Simulation summary

PBE0-D3(BJ)//ωB97X-D3(BJ) run on gas-phase dissociation AsH(OMe) → As(OMe) + H (remark: not checked against measurements) finished: D_0 = 2.78 eV
PBE0-D3(BJ)//ωB97X-D3(BJ) run on the gas-phase dissociation InF3(SMe2) → InF3 + Me2S (remark: not checked against measurements) finished: D_0 = 1.32 eV
CCSD(T)//ωB97X-D3(BJ) run on reaction HfOF(g) → HfO(g) + F(g) (remark: not checked against measurements) finished: D_0 = 5.70 eV
ωB97M-V//ωB97X-D3(BJ) run on gas-phase dissociation Ni(CO)3(PMe3) → Ni(CO)3 + PMe3 (remark: not checked against measurements) finished: D_0 = 1.30 eV
CCSD(T)//ωB97X-D3(BJ) run on reaction MoSF₃(g) → MoF₃(g) + S(g) (remark: not checked against measurements; some of this molecule's thresholds have a large triples correction) finished: D_0 = 3.86 eV
B2GP-PLYP-D3(BJ)//ωB97X-D3(BJ) run on reaction W(CO)₂(NO)(g) → W(CO)(NO)(g) + CO(g) (remark: not checked against measurements; spin-contaminated) finished: D_0 = 2.51 eV
r2SCAN-D4//ωB97X-D3(BJ) run on the gas-phase dissociation SOI2 → SOI + I (remark: not checked against measurements) finished: D_0 = 1.11 eV
ωB97M-V//ωB97X-D3(BJ) run on gas-phase dissociation Mg(OH)(OMe) → Mg(OMe) + OH (remark: not checked against measurements) finished: D_0 = 4.68 eV
B2GP-PLYP-D3(BJ)//ωB97X-D3(BJ) run on reaction TaHF₄(g) → TaHF₃(g) + F(g) (remark: not checked against measurements) finished: D_0 = 6.08 eV
B2GP-PLYP-D3(BJ)//ωB97X-D3(BJ) run on the gas-phase dissociation BBr3(py) → BBr3 + pyridine, py: pyridine (remark: not checked against measurements) finished: D_0 = 1.27 eV
ωB97M-V//ωB97X-D3(BJ) run on gas-phase dissociation GaMe2(OH2) → GaMe(OH2) + CH3 (remark: not checked against measurements) finished: D_0 = 1.46 eV
CCSD(T)//ωB97X-D3(BJ) run on the gas-phase dissociation MoCl2(NCMe) → MoCl2 + MeCN, NCMe: acetonitrile (remark: not checked against measurements; some of this molecule's thresholds have a large triples correction) finished: D_0 = 1.72 eV
r2SCAN-D4//ωB97X-D3(BJ) run on reaction SiOFBr(g) → SiOF(g) + Br(g) (remark: not checked against measurements) finished: D_0 = 3.64 eV
ωB97M-V//ωB97X-D3(BJ) run on gas-phase dissociation SbMe2(SMe) → SbMe(SMe) + CH3 (remark: not checked against measurements) finished: D_0 = 2.41 eV
B2GP-PLYP-D3(BJ)//ωB97X-D3(BJ) run on the gas-phase dissociation Ni(OAc)2 → Ni(OAc) + OAc (remark: not checked against measurements; a ground state's spin is unsure) finished: D_0 = 3.75 eV
ωB97M-V//ωB97X-D3(BJ) run on gas-phase dissociation BMe2(StBu) → BMe2 + StBu (remark: not checked against measurements) finished: D_0 = 4.55 eV